Within LAK with a full core hole on r²SCAN geometries, an O atom (neighbours Ga at 1.98 Å (which has 5 O), In at 2.16 Å (4 O), In at 2.22 Å (6 O), In at 2.32 Å (6 O)) in amorphous InGaZnO₄ cooled from the melt at 3 K/ps (sample from quench run 2, no defects, structurally rearranged to lower energy, line broadening of 1 eV, absolute energy scale set by the measured peak of ZnO) (remark: such values missed their lab check; a learned potential made the glass) is found to have a photon energy at which the O K-edge absorption cross section first reaches 0.25 Mb of 531.96 eV, a center of gravity of the O K-edge absorption from 528 to 548 eV of 538.06 eV, an energy position of peak 1 of 3 in the O K-edge X-ray absorption near-edge structure of 533.5 eV, an O K-edge absorption peak energy (2nd of 3 peaks) of 535.3 eV and an E_peak (O K-edge absorption, peak 3 of 3) of 537.4 eV.
The reaction [C4H7O2]* + Ru(EtCp)2 → EtCp* + [C4H7O2]Ru(EtCp) (Ru(EtCp)2 = bis(ethylcyclopentadienyl)ruthenium) at a full inhibitor layer of butanoic acid (bound by nPrCOOH + OH* → C4H7O2* + H2O; 0.7 per nm²) on methylated amorphous SiO2 (a model of SiOCH), with 2.8 Si-CH3 and 1.4 OH per nm² (1.45 nm² cell) was studied in r²SCAN+rVV10 (remark: not checked against measurements; a higher saddle may lie on the way; from a constrained structure, not a true saddle; one patch of a glass that a learned potential made; the slab may have a lower form), where its apparent barrier (transition state vs. separated reactants) equals 2.33 eV and its activation energy from the adsorbed state equals 3.02 eV.